interstitial O near the interface of amorphous HfO2 on amorphous In3GaZn2O8, 5.1 Å into the amorphous HfO2 from interface 1, bonded to 3 Hf + 1 O at charge +2, bonded to 3 Hf at charge -2; r²SCAN (remark: one site in one model; a metastable level in HSE06; the glass itself may hold the carrier; includes a wider rearrangement of the stack; the defect moves or rebonds away from this site; the same calculation in HSE06 missed its lab check); -1/-2 CTL referenced to the VBM of amorphous In$_{3}$GaZn$_{2}$O$_{8}$ 0.13 eV
N on O's site with added H near the interface of amorphous Al2O3 on amorphous In3GaZn2O8, 2.4 Å into the amorphous In3GaZn2O8 from interface 1; HSE (remark: one site in one model; a metastable level; the glass itself may hold the carrier; includes a wider rearrangement of the stack; this method missed its lab check); +3/+2 CTL referenced to the VBM of amorphous In$_{3}$GaZn$_{2}$O$_{8}$ 1.53 eV